First-principles data

Experiment gives Co3Sn2S2 (R-3m) a density of 7.25 g/cm³ (rhombohedral, 298 K, calculated from X-ray cell). We ran DFT-r2SCAN on Co3Sn2S2 [R-3m] and found that its crystal density is 7.36 g cm⁻³, its formation energy ΔEcp relative to the most competing phases is 20 meV/atom, its E_coh is 4.09 eV atom⁻¹ and its total DOS at the Fermi energy is 0.25 per eV per atom.